Calculated properties

## V5Mo3 (space group Cmmm)
DFT (r2SCAN) results
reflectance trough wavelength: 420 nm
reflectance at the local minimum of the reflection spectrum: 53 %

## LiTl(CO₃)₂ (space group R-3)
DFT (r2SCAN) results
d_NN(C–O): 1.29 Å
d_NN(Li–O): 2.13 Å
d_NN(Tl–O): 2.28 Å

## Ba₄MgAg₃ (space group Pmm2)
DFT (r2SCAN) results
interband imaginary permittivity ε″ at 3 eV: 4.7
interband imaginary permittivity ε″ at 5 eV: 2.8

## La₂BrCl₅ (space group Pm)
r2SCAN+rVV10 shifted to the HSE06 gap results
photon energy hν at the 1 per micron onset of direct absorption: 5.51 eV
calculated excess of the optical onset over the energy gap: 0.08 eV
photon energy hν at the 10 per micron onset of direct absorption: 5.61 eV
direct contribution to the absorption coefficient at 589 nm: 0.00 per μm
maximum theoretical PV efficiency for a 0.5-micrometer-thick absorber (direct absorption only): 0.0 %

## Er₂SiO₅ (space group P2₁/c)
DFT (r2SCAN) results
K_0: 147 GPa

## Ta₂MoTe₆ (space group C2/m)
r2SCAN+rVV10 results
Te 5p orbital occupancy per atom: 4.2
mean energy of the filled tellurium 5p states measured from the Fermi level: -3.11 eV

## Na₃FeO₃ (space group P2₁/c)
r2SCAN+U results
magnetization M: 0.0 μB/atom

## Sr₂AgAl₇ (space group P-4m2)
DFT (r2SCAN) results
shear modulus: 36.6 GPa
tensile modulus: 91.3 GPa
Poisson coefficient: 0.25
density: 3.56 g/cm^3
bulk modulus (K): 59.9 GPa
universal anisotropic index: 0.08